According to PBE, neutral interstitial Pt in fluorite-type Ga2Pt (24-atom cell, Pt-rich) (remark: doubtful) has a formation enthalpy of -0.35 eV.
At the MACE-MPA-0 (machine-learned potential) level, a neutral Fe-on-Ir antisite in FeCuIr4Se8 (F-43m) (28-atom cell, from the pure elements) (remark: not the ground state) shows a formation enthalpy of 0.15 eV.